Simulation summary

## thallium cadmium iron chloride Tl2CdFeCl6 (space group #99)
DFT-HSE06 results
theoretical bandgap energy: 3.00 eV

## strontium manganese oxide SrMnO4 (space group #14)
DFT-HSE06 results
theoretical bandgap energy: 1.75 eV

## TiNbSnN (space group P-6m2)
DFT-r2SCAN results
theoretical bandgap energy: 0.00 eV

## silver arsenide AgAs2 (space group #14)
DFT-HSE06 results
theoretical bandgap energy: 0.95 eV

## Gd3Y5O12 (space group P1)
DFT-HSE06 results
theoretical bandgap energy: 5.40 eV

## Mn3SiO4F2 (space group Pnma)
DFT-HSE06 results
theoretical bandgap energy: 4.06 eV

## Mg2FeO2(BO3) (space group #55)
DFT-HSE06 results
theoretical bandgap energy: 3.02 eV

## Y2SbSe (space group #59)
r2SCAN+rVV10 results
theoretical bandgap energy: 0.00 eV

## C2H6N10 (space group P-1)
DFT-HSE06 results
theoretical bandgap energy: 5.70 eV

## CH7ClCuN2O6 (space group Pnma)
r2SCAN+U+rVV10 results
theoretical bandgap energy: 2.45 eV

## potassium plutonium fluoride KPu2F6 (space group #139)
DFT-HSE06 results
theoretical bandgap energy: 0.00 eV

## Fe2Ni7Zn2 (space group P-1)
DFT-HSE06 results
theoretical bandgap energy: 0.00 eV